| crystal | case | functional | remark | result |
|---|---|---|---|---|
| bare (110) face of tungsten | reaction [C6H5N]H* + MoOCl4 → [C6H5N]MoCl4(OH)* at a full inhibitor layer of aniline (bound by aniline → C6H6N* + ½ H2; 2.7 per nm²), 1.48 nm² periodic slab model | r²SCAN+rVV10 | - | reacting H-O distance at the transition state 1.11 Å; reacting Mo-N distance at the transition state 3.74 Å; reacting N-H distance at the transition state 1.45 Å |
| OH-terminated amorphous SiO₂ (4.1 OH nm⁻²) | reaction Si(OH)(OtBu)3 → C12H27O4Si* + H* (by O-H scission, and then H2O leaves to the gas; Si(OH)(OtBu)3 = tris(tert-butoxy)(hydroxy)silane) at a full inhibitor layer of (dimethylamino)trimethylsilane (bound by SiMe3(NMe2) + H* → SiC3H9* + C2H7N; 2.8 per nm²), 1.45 nm² periodic slab model | r²SCAN+rVV10 | an unconfirmed saddle; one patch of a glass that a learned potential made; the slab has a lower form | reacting H-O distance at the transition state (shorter of two) 0.96 Å; reacting H-O distance at the transition state (longer of two) 2.39 Å; reacting O-Si distance at the transition state (shorter of two) 1.66 Å; reacting O-Si distance at the transition state (longer of two) 2.74 Å |